{"compound": "InGaZnO4 (amorphous, low density, 4.75 g/cm³)", "system": "O atom (bonded to 2 Ga and 1 Zn; 2.88 Å from the defect) at an O vacancy holding one H (charge +1; as H on metal; the missing O was bonded to 2 In and 1 Ga; nearest metals Ga at 1.9 Å, In at 2.4 Å, In at 2.9 Å, Zn at 3.3 Å and Zn at 4.0 Å)", "method": "LAK on r²SCAN geometries", "remark": "such values missed their lab check; a learned potential made the glass", "C_Q (e²qQ/h) of ¹⁷O [MHz]": 4.33}
{"compound": "methyl-functionalized amorphous SiO2 (model of SiOCH) with 2.8 Si-CH3/nm² and 1.4 OH/nm²", "system": "TaCl5 adsorbed, supercell area 1.45 nm², p_gas = 10 Pa", "method": "transition-state theory on rev-vdW-DF2//r²SCAN+rVV10", "remark": "not checked against measurements; one patch of a glass that a learned potential made; the slab may have a lower form", "log10 θ_mol,eq (fractional, non-reactive) at 250 °C": -6.8}
{"compound": "a free-standing (001) film of 6 cation layers cut from monoclinic (P21/c) HfO2", "system": "with 2 NH3 taken up on each face per 26 Å² cell", "method": "one-shot HSE06 on r²SCAN+rVV10 orbitals and geometries", "remark": "not checked against measurements; the lowest empty level may be a vacuum state; sensitive to the arrangement of H; the k-mesh can miss a band edge", "electron affinity E_vac − E_C (avg. of both sides) [eV]": 0.66, "calculated band gap (counting any surface states) [eV]": 4.39}
{"compound": "clean (0001) facet of Ru", "system": "(ethylcyclopentadienyl)(pyrrolyl)ruthenium adsorbed on a full inhibitor layer of butanethiol (bound by BuSH → C4H9S* + ½ H2; 5.7 per nm²), less one molecule per cell,, slab cell with a surface area of 1.57 nm²", "method": "r²SCAN+rVV10", "nearest-neighbour distance from the molecule's N to inhibitor H [angstrom]": 2.63, "z-position of the precursor Ru relative to the top heavy atom of the undisturbed layer [angstrom]": 1.2, "total Bader charge of the adsorbed molecule [e]": 0.01}
{"compound": "silicon (110), monolayer hydrogen-terminated (one H per top Si atom), after 4.8 H per nm² are replaced by fluorine", "system": "reaction H(surface) + 1/2 F2(g) → F(surface) + 1/2 H2(g), A = 1.25 nm² per surface cell", "method": "HSE06//r²SCAN+rVV10", "remark": "r2SCAN+rVV10 missed its lab check on metals", "mean ΔE_rxn from zero up to this coverage [eV]": -3.71}